Task: estimate the r2SCAN meta-GGA result for V_As in zinc-blende gallium arsenide (charge +1, atom: As with 4 Ga at 2.40 to 2.49 Å, 4.0 Å from the defect) (remark: the vacancy's electrons may be shared out unevenly).
Answer: net Bader charge on As in the ground state -0.65 e and Δq_Bader(As) relative to the pristine bulk 0.02 e